WC-type ZrSe (space group P-6m2), neutral Se-on-Zr antisite, 54-atom cell, Se-rich by r2SCAN+rVV10 => E_form 1.37 eV
Na₂O₆SiTe (space group R3, #146), neutral missing tellurium atom (V_{Te}), 40-atom cell, from the pure elements by r²SCAN => E_form 12.18 eV
Cd₄Hg₂Se₃Te₃ (space group P3m1, #156), neutral tellurium self-interstitial (Teᵢ), 36-atom cell, from the pure elements by PET-OMat-S (machine-learned potential) => E_form 1.47 eV
Pd₉YZr₂ (space group P4/mmm, #123), neutral antisite zirconium on the palladium sublattice (Zr_{Pd}) (site 1 of 4), 24-atom cell, from the pure elements by r²SCAN => E_form 3.42 eV
As₅Ga₂In₆P₃ (space group P1, #1), neutral missing gallium atom (V_{Ga}) (next to 1 As and 3 P), 32-atom cell, from the pure elements by HSE (remark: doubtful: it includes the strain energy of another functional's geometry) => E_form 4.91 eV
CNSc₄ (space group P2/m, #10), neutral missing nitrogen atom (V_{N}), 24-atom cell, from the pure elements by GGA-PBEsol => E_form 4.53 eV
BaMnO3 (space group R3m), neutral Mn vacancy (site 3 of 3), 30-atom cell, from the pure elements by optPBE-vdW (remark: doubtful: it includes the strain energy of another functional's geometry) => E_form 5.98 eV
Mo₃NbTa₄ (space group Pmmm, #47), neutral missing tantalum atom (V_{Ta}) (next to 6 Mo, 2 Nb and 6 Ta), 32-atom cell, from the pure elements by r2SCAN+SOC => E_form 4.20 eV